First-principles data

At the LC-ωPBE-D3(BJ)/SMD//B3LYP-D4 level, the aqueous oxidation of the Si-Si bond of SiH2(NH2)-SiH3 (a cluster model of silicon-rich nitride) by peracetic acid (3 extra explicit H2O, [etchant] = 1 M, multistep oxidation pathway) (remark: this method missed its lab check; the change with temperature is unreliable; probably overstates the barrier, as another protonated group would leave first) shows a log₁₀(k_TST/s⁻¹) per bond (80 °C, [etchant] = 1 M) of 3.4.